Compound; Space group; Case; Functional; Remark; Result
Li4SnS4; I-42m, tetragonal; -; r2SCAN; -; formation energy per atom -1.13 eV per atom
ZnCdHg4S2Se4; Cm; -; r2SCAN; -; volume per atom 27.0 Å3/atom
As2SO5; Cm, monoclinic; at a pressure of 5 GPa; CAM-B3LYP; -; calculated smallest direct gap 7.219 eV
Ag6Cu3AlIn2; C2/m, monoclinic; -; HSE06; -; electronic DOS in a window of about ±0.4 eV centered on the Fermi energy 0.241 states/eV per atom
CrFCl2; Immm; +2% biaxial strain in the (001) plane, other dimensions held; vdW-DF-C09; -; net spin moment 0.75 μB per atom
W5Te8; C2/m; +0.75% uniaxial strain along [001]; PBEsol; -; volume per atom 23.3 Å3/atom
C14H18Ag2Cl4N2; C2/m, monoclinic; under biaxial strain of +3% in the (001) plane; TASK; doubtful; hole eff. mass (directional harmonic avg.) 9.011 mₑ
Ir5Ag; P4/mmm; -; r2SCAN; -; "mass density 20.01 g/cc; average nearest-neighbour interatomic distance 2.686 Å; lattice parameter along the a axis 2.732 Å; lattice constant c 11.89 Å; average Ag-site bond length (12 nearest neighbors) 2.844 Å"